Computed values

* CCrGaMn (P6$_{3}$mc, no. 186): DFT (r2SCAN) reflectance (450 nm) 49 %, reflectance (550 nm) 48 %, reflectance (633 nm) 55 %, reflectance (650 nm) 54 %